First-principles data

| Compound | Space group | Theory | Remark | Enthalpy of formation [eV atom⁻¹] |
|---|---|---|---|---|
| AlCoTiV | F$\bar{4}$3m | LDA | doubtful: it includes the strain energy of another functional's geometry | -0.27 |
| Ga2TeS | P2/m | LDA | - | -0.48 |
| TaNbN2 | P-3m1 | rMS-RPBEl | doubtful: it includes the strain energy of another functional's geometry | -0.82 |
| Ag$_4$Au$_5$ | I4/mmm | PET-OMat-S (machine-learned potential) | - | -0.06 |
| Mg2CdZnSe4 | Cm | GGA-PBEsol | - | -0.90 |
| Al$_2$Ba$_3$O$_9$Ti | P$\bar{3}$m1 | r²SCAN | - | -3.01 |
| Co$_2$Sn$_3$Y$_3$ | C2/m | r²SCAN | - | -0.48 |
| HfZr2N3 | P21/m | MACE-MPA-0 (machine-learned potential) | - | -1.78 |
| AgPt$_5$ | Cmmm | BEEF-vdW | doubtful: it includes the strain energy of another functional's geometry | 0.04 |
| As$_4$MoNb | P2/m | GGA-PBEsol | - | -0.44 |
| MgLa2 | Cmcm | PBEsol+D3(BJ) | doubtful: it includes the strain energy of another functional's geometry | 0.04 |
| CaNi4Sn6 | I-42m | HSE06 | doubtful: it includes the strain energy of another functional's geometry | -0.30 |